Q: What does HISS+SOC give for SrSb4O6Br2 [I4/mmm] (+0.75% biaxial strain parallel to (001))?
A: The calculated smallest direct gap is 1.875 eV.